{"formula": "orthorhombic As2Ca2GeLa3N(0 0 1) slab", "sg": "No. 63", "xc": "r²SCAN", "E_vac − EF [eV]": 2.15}
{"formula": "CsAuZn", "sg": "R-3m", "case": "(11-20) surface", "xc": "r²SCAN", "E_vac − EF [eV]": 2.28}
{"formula": "Sc3H2S2", "sg": "R-3m", "case": "(10-14) surface", "xc": "r²SCAN", "E_vac − EF [eV]": 3.46}
{"formula": "hexagonal intermetallic YGaAl(10-13) slab", "sg": "No. 194", "xc": "GGA-PBEsol", "E_vac − EF [eV]": 3.80}